crystal & space group & system & theory & remark & result \\
\hline
CoB & I41/amd & - & DFT (LDA) & - & density of states within about 0.2 eV of the Fermi level 0.739 states/eV per atom \\
tetragonal intermetallic Ta$_{4}$Ru$_{3}$Al & P4/mmm, No. 123 & - & HSEsol & - & density of states within about 0.2 eV of the Fermi level 0.687 states/eV per atom \\
CoPtNi3 & R3m & (11-20) surface, 3.9 Å film & DFT (LDA) & - & density of states within about 0.2 eV of the Fermi level 1.687 states/eV per atom; spin polarisation near the Fermi level -74.11 %; largest spin moment on one atom 1.946 μB \\
TiHf2NbC4 & R3m & (11-20) surface, 8.0 Å film & AM05 & - & density of states within about 0.2 eV of the Fermi level 0.329 states/eV per atom \\
MgSnP & - & (10-11) film, about 8 Å thick (on the ordered crystal's own axes), with Ge for the outermost Sn & DFT-r2SCAN & - & density of states within about 0.2 eV of the Fermi level 0.392 states/eV per atom \\
SrZrPd2 & P4/mmm & (110) surface, 4.8 Å film & DFT-PBEsol & doubtful & density of states within about 0.2 eV of the Fermi level 0.678 states/eV per atom \\
tetragonal intermetallic WRh$_{8}$ & I4/mmm, No. 139 & - & GAM & - & density of states within about 0.2 eV of the Fermi level 1.063 states/eV per atom \\
monoclinic zirconium telluride ZrTe$_{2}$ & C2/m, No. 12 & - & r2SCAN+SOC & - & density of states within about 0.2 eV of the Fermi level 0.296 states/eV per atom \\
hexagonal magnesium iridium gallium germanide Mg$_{3}$IrGa$_{3}$Ge$_{2}$ & P$\bar{6}$2m, No. 189 & - & r2SCAN+rVV10 & - & density of states within about 0.2 eV of the Fermi level 0.364 states/eV per atom \\
intermetallic Ti$_{3}$In$_{2}$ & - & (10$\bar{1}$1)-oriented film, approximately 8 Å thick, {411} in cubic notation, with cadmium replacing the outermost indium & DFT-r2SCAN & - & density of states within about 0.2 eV of the Fermi level 0.872 states/eV per atom; spin polarisation near the Fermi level -13.71 %; largest spin moment on one atom 0.981 μB \\
monoclinic intermetallic AuAgSn$_{2}$ & P2$_{1}$/m, No. 11 & (0 0 1) surface, slab thickness = 14.1 Å & DFT-r2SCAN & doubtful & density of states within about 0.2 eV of the Fermi level 0.352 states/eV per atom \\
tetragonal intermetallic TiRuPtAl & P4mm, No. 99 & (1 1 0) surface, slab thickness = 6.6 Å & DFT-r2SCAN & - & density of states within about 0.2 eV of the Fermi level 0.436 states/eV per atom \\